At the PBEsol + Boltzmann transport level, Nb3B4 [Immm] (remark: the same calculation in r2SCAN missed its lab check) shows a λa at 295 K, electron mean free path from (ρλ)_a/ρph,a of 11.9 nm, an electron mean free path λ along b at 295 K, from the ρλ product and the phonon-limited resistivity of 11.3 nm, an electron mean free path λ along c at 295 K, from the ρλ product and the phonon-limited resistivity of 11.8 nm, a current-weighted average electronic mean free path in the a direction at 295 K of 12.6 nm, an electron mean free path along [010], weighted by contribution to the current, at 295 K of 12.2 nm and a λe along c (current-weighted, T = 295 K) of 12.6 nm.
At the RPBE + Boltzmann transport level, monoclinic CoGe [C2/m] (remark: the same calculation in r2SCAN missed its lab check) shows a λxx at 295 K from ρλ divided by the phonon-limited resistivity, along a of 5.66 nm, an electron mean free path at 295 K, as ρλ over the phonon-limited resistivity, yy, along b of 8.56 nm, a zz component of the electron MFP at 295 K from the ρλ product over the phonon-limited resistivity of 4.45 nm, a current-weighted electron mean free path at 295 K, xx, along a of 6.96 nm, a λyy, current-weighted, at 295 K, along b of 9.55 nm and a current-weighted electron mean free path at 295 K, zz of 5.38 nm.